Q: What does GGA-PBEsol give for Ru6Cd5P (Immm) (at 5 GPa)?
A: The density of states within about 0.4 eV of the Fermi level is 1.068 states/eV per atom and the largest spin moment on one atom is 0.000 μB.

Q: What does PET-OMat-S (machine-learned potential) give for monoclinic Cu₄SnGeTe₆ (Cm) (-0.5% uniaxial strain along [010])?
A: The volume is 28.4 Å³ per atom.

Task: estimate the r²SCAN result for rhombohedral SnGe₁₁Si₂ (R3m).
Answer: formation energy 0.04 eV per atom

Q: What does rSCAN give for trigonal Ni₂Ag₂In₅Bi (P3m1) (at 2 GPa) (remark: doubtful)?
A: The density of states within about 0.2 eV of the Fermi level is 0.451 states/eV per atom.